Computed values

HSE06 predicts that an H at an O vacancy site in amorphous Sn Zn oxide with Sn and Zn in the atomic ratio 1:1 (remark: a learned potential made the glass; not checked against measurements; the RPA puts such levels lower in energy; some of its traps are shallow in r2SCAN, and may ionise in a larger cell) has a standard deviation over sites of the transition level (+1/-1) of 0.36 eV and a standard deviation over sites of the transition level (+1/-1, after any downhill hop at each charge) of 0.23 eV.
r2SCAN predicts that low-density amorphous InGaZnO4 (5.24 g/cm³) with an O vacancy (remark: a learned potential made the glass; not checked against measurements; the RPA puts such levels lower in energy) has a standard deviation over sites of the transition level (+2/0) of 0.37 eV and a standard deviation over sites of the transition level (+2/0, after any downhill hop at each charge) of 0.23 eV.
DD-PBE0 predicts that O_i in a-Ga2O3 (remark: a learned potential made the glass; not checked against measurements, and a related check on crystals missed) has a standard deviation over sites of the transition level (0/-2) of 0.18 eV and a standard deviation over sites of the transition level above valence band (0/-2) of 0.21 eV.